First-principles data

the gas-phase dissociation GeMeI2⁻ → GeI2⁻ + CH3 / ωB97M-V//ωB97X-D3(BJ) (remark: not checked against measurements) / D(0 K): 2.64 eV
GaN (gallium nitride) in P6₃mc, ordered alloy with In substituting for 1 of 6 Ga atoms, WZ structure, P31m Ga₅InN₆ cell, charge state q = 0, tension ∥ [0001], other σ_ij = 0 / r2SCAN meta-GGA / Ga-N bond length (most elongated bond of this type) under a tensile strain of 12.5%: 2.275 angstrom / Ga-N bond length (most elongated bond of this type) under a tensile strain of 13.8%: 2.355 angstrom / Ga-N bond length (most elongated bond of this type) under a tensile strain of 15%: 2.506 angstrom
β-silicon nitride, As incorporated on the Si sublattice (As(Si)), net charge -3 e / r2SCAN meta-GGA / Bader effective charge of an individual N atom at a distance of 3.0 Å from the defect center: -2.31 e / Bader effective charge of an individual Si atom at a distance of 3.0 Å from the defect center: 3.07 e / Bader effective charge of an individual N atom at a distance of 3.1 Å from the defect center: -2.32 e / Bader effective charge of an individual Si atom at a distance of 3.2 Å from the defect center: 3.08 e / Bader effective charge of an individual N atom at a distance of 3.6 Å from the defect center: -2.32 e / Bader effective charge of an individual Si atom at a distance of 3.7 Å from the defect center: 3.07 e
P42/nmc tetragonal Hf₀.₅Zr₀.₅O₂, Y on 6.25% of cation sites, compensating O vacancies on 1.56% of O sites, fully relaxed, single Hf₁₅Zr₁₅Y₂O₆₃ SQS / r²SCAN+rVV10 / density: 8.132 g/cm3 / ω_eff of the polar phonons: 202 cm^-1
hydrogen-passivated Ge(100)-2×1 surface with one hydrogen atom on each dimer atom, etch step (*Ge)2(*GeH)GeH + HF(g) + HF(g) → (*Ge)2(*GeH)GeF + HF(g) + H2(g) (HF replacing H, with a second HF as the proton's relay), 1.28 nm² slab model / r²SCAN+rVV10 / Ge-F distance at the transition state (a bond that the reaction forms): 2.75 Å / F-H distance at the transition state (a bond that the reaction forms): 1.08 Å / H-H distance at the transition state (a bond that the reaction forms): 0.80 Å / F-H distance at the transition state (a bond that the reaction breaks, shorter of two): 1.20 Å / F-H distance at the transition state (a bond that the reaction breaks, longer of two): 1.77 Å / scissile Ge–H bond length in the transition structure: 2.03 angstrom
amorphous Al2O3 on amorphous InGaZnO4, model's only O atom bonded to two Al and two Zn in the amorphous Al2O3 in a stack / PBEsol on HSE06 geometries (remark: atoms' shifts narrowly missed their lab check; one small model of the interface; the band offset between the layers probably has the wrong sign) / initial-state O 1s binding energy minus the mean value inside amorphous InGaZnO₄: 0.08 eV
amorphous Ru₈₀P₂₀ with an Ru vacancy, averaged over sites / r2SCAN meta-GGA (remark: not checked against measurements; a learned potential made the glass; sites were chosen for an easy hop of the host's atom) / vacancy formation energy relative to bulk Ru: 1.44 eV
gas-phase protolysis MoCp(CO)2(NO) + HCOOH → Mo(HCOO)(CO)2(NO) + CpH / ωB97X-D3(BJ) / Δ_rS(298 K, 1 bar): 9.6 J/(mol K) / ZPE contribution to the enthalpy of reaction: -4.6 kJ/mol
bare Mo(110) versus amorphous HfO2 with 6.7 OH per nm², initial uptake of MoO2Cl2 after the inhibitor butylphosphonic acid (100 Pa; a layer with a one-molecule gap in each cell wherever it stays), precursor at 10 Pa / transition-state theory on optB88-vdW//r²SCAN+rVV10 (no better than guessing on published processes) (remark: r2SCAN+rVV10 missed its lab check on sticking probabilities; first steps on ideal surfaces, not a film's selectivity; one patch of a glass that a learned potential made; the limits are for a further step that takes 1 s or no time; this approach missed its lab check on selectivity; uptake on HfO2 is rough) / lower limit of log10 of the uptake-rate ratio Mo(110)/HfO₂ at 250 °C: -12.1 / upper limit of the log10 uptake-rate ratio Mo(110)/HfO₂ at 250 °C: -9.3
one Zr atom on defect-free freestanding single-layer 1T-SnS₂ / HSE06+rVV10 on r²SCAN+rVV10 geometries (remark: not checked against measurements; assumes that the spin changes freely) / trans-sheet penetration energy barrier measured from the deepest adsorption or binding site: 3.46 eV
am-Al₂O₃ with 7.2 F per nm² of surface, ligand transfer F* + SiCl3(CH3) → Cl* + SiFCl2(CH3), which hands Cl to a top Al atom (originally bonded to 2 O and 2 F), A = 1.11 nm² per surface cell / r²SCAN+rVV10 (remark: one patch of a glass that a learned potential made; the surface is metastable, as it has a lower form) / zero-point energy contribution to the activation energy from the adsorbed state: 0.00 eV / zero-point correction to the apparent activation barrier, measured from the separated reactants: 0.02 eV / ΔZPE_ads (before reaction): 0.02 eV / reaction ZPE change, ΔZPE_rxn (separated products minus separated reactants): 0.00 eV
diamond cubic silicon, substitutional Ga (Ga(Si)), charge -1, atom: Si with 3 Si at 2.34 to 2.35 Å and 1 Ga at 2.38 Å, 2.4 Å from the defect / PBEsol ΔSCF on r²SCAN geometries (remark: such values missed their lab check; one k-point can split like atoms by about 0.3 eV; the frozen core may make Si's shifts 10 to 20% too large) / Si 2p binding energy shift with respect to the pristine bulk: -0.65 eV
sulfur at the Σ9 (114)[11̄0] symmetric tilt grain boundary in fcc copper, solute coverage of one atom per 1.08 nm² / DFT (PBEsol) (remark: only its sign in r2SCAN was checked against measurements) / Rice-Wang change in cleavage work per impurity atom (negative when embrittling), impurity at its minimum-energy site on either cleaved surface: -1.85 eV
CH* on Rh(111), lateral cell area: 1.01 nm² / rev-vdW-DF2 / average formation energy per adsorbate at a coverage of 1.0 nm⁻², relative to gas-phase CH₄ and H₂: 0.59 eV / average formation energy per adsorbate at a coverage of 4.0 nm⁻², relative to gas-phase CH₄ and H₂: 0.64 eV / average formation energy per adsorbate at a coverage of 6.0 nm⁻², relative to gas-phase CH₄ and H₂: 0.68 eV / average formation energy per adsorbate at a coverage of 7.9 nm⁻², relative to gas-phase CH₄ and H₂: 0.73 eV / average formation energy per adsorbate at a coverage of 9.9 nm⁻², relative to gas-phase CH₄ and H₂: 0.86 eV / average formation energy per adsorbate at a coverage of 11.9 nm⁻², relative to gas-phase CH₄ and H₂: 0.98 eV
Pca2_1 Hf₀.₅Zr₀.₅O₂ (111) slab in vacuum (4 cation layers), spontaneous polarization along c, Hf/Zr/Hf/Zr plane sequence, 4 H₂O/45 Å² adsorbed on each face, 1 H⁺/45 Å² shifted from the + face to the − face / r²SCAN+rVV10 (remark: not checked against measurements) / mean M–(μ_3-O) bond distance on the face with negative bound charge: 2.13 angstrom / mean Bader charge q_B of oxygen with 3 cation neighbours at the negatively polarised face: -1.32 e / mean M–(μ_4-O) bond distance on the face with negative bound charge: 2.17 angstrom / mean Bader charge q_B of oxygen with 4 cation neighbours at the negatively polarised face: -1.34 e / avg. OH–cation bond length (OH bound to 1 cation, negative polar face): 2.19 angstrom / mean q_Bader of OH bound to 1 cation (P− surface): -0.69 e
a 4-atom Pd cluster on monolayer h-BN, lowest form found, unreacted with the surface / rev-vdW-DF2 (remark: the same calculation in r2SCAN+rVV10 missed its lab check) / cluster binding energy per atom vs. separated adatoms on the surface (positive = bound): 0.95 eV / energy required to detach a single atom from the cluster onto the bare surface as an isolated adatom: 2.08 eV / ΔE per atom relative to bulk metal: 1.95 eV / energy released per atom on forming the adsorbed cluster from free gas-phase atoms (positive if exothermic): 2.07 eV / binding energy relative to separate adsorbed clusters of 2 and 2 atoms (positive if bound): 2.82 eV
α-cristobalite SiO₂(101) surface with 4.9 single silanols/nm², etch step (*O)3Si(OH) + H2O(g) + NH3(g) → (*O)2Si(OH)2 + *OH + NH3(g) (H2O breaking the Si-O back bond, with NH3 as the proton's relay), 1.63 nm² slab model / r²SCAN+rVV10 (remark: this method missed its lab check on barriers) / activation energy E_a with respect to the adsorbed reactant state: 1.02 eV / barrier height relative to the separated reactants: -0.34 eV / ΔE‡_rev (adsorbed products → TS): 0.26 eV
aqueous oxidation of the Si-Sb bond of SiH2(OH)-SbH2 (a cluster model of antimony-doped silicon) by peracetic acid, stepwise oxidative pathway, 1 M etchant, 3 added explicit waters / PBE0-D3(BJ)/SMD//B3LYP-D4 (remark: this method missed its lab check) / relative Gibbs energy of the pre-reactive complex (25 °C, separated reactants as zero): 15.2 kJ/mol / Gibbs energy of the first transition state relative to the separated reactants (Sb-O forms and O-O breaks, 25 °C): 70.2 kJ/mol / Gibbs energy of the first intermediate relative to the separated reactants (with the bond whole after the oxidant has split, 25 °C): -228.6 kJ/mol / Gibbs energy of the second intermediate relative to the separated reactants (with the bond whole after the oxidant has split, 25 °C): -221.7 kJ/mol / Gibbs energy of the third transition state relative to the separated reactants (Si-O forms and Si-Sb breaks, 25 °C): -168.7 kJ/mol / ΔG(separated reactants → product complex) at 25 °C: -391.2 kJ/mol
the gas-phase dissociation SiF2(OH)⁻ → SiF(OH)⁻ + F / ωB97M-V//ωB97X-D3(BJ) (remark: not checked against measurements) / D(0 K): 6.63 eV
aqueous cleavage of the Si-H bond of Si(OSiH3)3-H (a cluster model of silicon's native oxide) by water, 3 additional explicit water molecules, pure water, associative mechanism / ωB97M-V/C-PCM//B3LYP-D4 (remark: this method missed its lab check; the change with temperature is unreliable) / base-10 logarithm of the per-bond Eyring rate (s⁻¹) in neat water at 80 °C: -6.1 / base-10 logarithm of the per-bond Eyring rate (s⁻¹) in neat water at 160 °C: -4.3
elementary step SiF₂* + * → SiF* + F* on Ir(111) / harmonic transition-state theory on RPBE//rev-vdW-DF2 / log10(k_f/s⁻¹) at 200 °C: -2.0 / log10(k_f/s⁻¹) at 300 °C: 0.5 / log10(k_f/s⁻¹) at 400 °C: 2.3 / log10 of the reverse rate constant in s⁻¹ at 300 °C, per site at unit coverages: 11.4 / log₁₀ of the surface reaction probability per collision from the gas phase at 300 °C: 0.0
initially clean NiSi(010) (Pnma setting, b the shortest axis) after adsorption of 7.1 Cl/nm², reaction Cl(g) → Cl(surface), A = 1.13 nm² per surface cell / rev-vdW-DF2//r²SCAN+rVV10 (remark: not checked against measurements; a rebuilt layer, which a real surface needn't reach; the starting surface has a lower form) / mean reaction energy between zero coverage and this coverage: -3.42 eV
ZnS (zinc sulphide) in F4̄3m, glide on (111) with slip vector 1/2[11̄0], shuffle-type slip, both in-plane axes shortened by 2% / HSE06 on r²SCAN geometries (remark: not checked against measurements) / γ_us (normal and lateral relaxation): 801 mJ/m²
polar orthorhombic (Pca21) Hf₀.₅Zr₀.₅O₂ with Yb on 12.5% of the cation sites and compensating vacancies on 3.12% of the O sites, 0 GPa, one Hf₁₄Zr₁₄Yb₄O₆₂ quasirandom supercell, spatially uniform +P to −P switching, tetragonal pathway / r²SCAN+rVV10 (remark: not checked against measurements; the reversed state isn't stable) / energy barrier to attain the tetragonal phase: 19.7 meV per formula unit
short-circuited capacitor of tetragonal P4mm KNbO₃(001) with TiN(001) electrodes, 17 cation planes thick, ending in NbO2, rock-salt TiN strained to fit the film, abrupt single-domain model / RPBE on r²SCAN+rVV10 geometries (remark: not checked against measurements; the electrode is strained by up to 6.0%; sensitive to the k-mesh; carriers spilled into the film in r2SCAN+rVV10, so barriers and fields reflect a pinned band edge, not the interface) / out-of-plane E-field in the film (negative if depolarizing): -0.1 MV/cm
rutile tin dioxide in P4₂/mnm, Sb incorporated on the Sn sublattice (Sb(Sn)), charge state +1, free-carrier scattering neglected, defect concentration 1 × 10²⁰ cm⁻³, T = 300 K, RTA / PBEsol (partly with r²SCAN force constants) + T-matrix and Boltzmann transport (remark: the same calculation in r2SCAN missed its lab check on dopants that give free carriers; the defect's scattering is probably a little low) / upper cutoff frequency for 50% of the cumulative phonon thermal conductivity: 2.9 THz / MFP below which phonons contribute 50% of the lattice thermal conductivity: 66 nm
the reaction Al(N(CH3)2)F2* → Al(N(CH3)2)F* + F* on Al/Ni-terminated NiAl(110) / RPBE//rev-vdW-DF2 (remark: this method puts whole depositions too far uphill) / ΔE_r (each adsorbed species calculated separately): 0.63 eV
gaseous MnOF, name: fluorooxomanganese / PBE0-D3(BJ)//ωB97X-D3(BJ) (remark: not checked against measurements) / vertical IP: 10.55 eV / AIE: 10.33 eV / vertical electron affinity (VEA): 2.11 eV / AEA: 2.24 eV / E(neutral) − E(anion) at the anion's equilibrium geometry: 2.41 eV
interfacial Cu in Mo(110)/bcc Ta(110) matched in a coincidence cell, interfacial solute density of one atom per 0.63 nm², 9:8 surface cells in coincidence at 19.5°, tantalum layer strained by 1.1% and 1.1% / RPBE (remark: the same calculation in r2SCAN missed its lab check; an idealized interface, with no sites tried inside the Ta; an atom of the conductor has entered the other material) / Rice-Wang change in work of separation per solute atom, solute on the Ta fracture surface (negative if embrittling): -1.43 eV
SiGe (F-43m) with P on 6.25% of the Ge sites (1.5×10²¹ cm⁻³), ordered alloy, periodic array of neutral dopants, at the undoped r2SCAN lattice, no spin-orbit coupling / r2SCAN meta-GGA (remark: the same calculation in HSE06 missed its lab check) / calculated ΔE_g (undoped host, same electron density, jellium background): -0.017 eV
gas-phase reaction Ru(dmpd)2 + Si(OH)4 → Ru(OSi(OH)3)(dmpd) + Hdmpd, second reactant: a molecular model of a silanol, in a model with no Si-H; surface modeled: silica; Hdmpd: 2,4-dimethyl-1,3-pentadiene, dmpd: 2,4-dimethylpentadienyl / ωB97X-D3(BJ) (remark: the new group bends back onto the metal, which a surface may not allow) / Δ_rS(298 K, 1 bar): 59.9 J/(mol K) / ZPE contribution to the enthalpy of reaction: -3.5 kJ/mol
adlayer of atomic Si on Mo/Si-terminated tetragonal MoSi2(110), lateral cell area: 1.25 nm² / r²SCAN+rVV10//rev-vdW-DF2 (remark: not checked against measurements; lies above a mixture of thinner and denser layers in rev-vdW-DF2) / average formation energy per adsorbate at a coverage of 5.6 nm⁻², relative to gas-phase SiH₄ and H₂: -0.37 eV / average formation energy per adsorbate at a coverage of 8.0 nm⁻², relative to gas-phase SiH₄ and H₂: -0.31 eV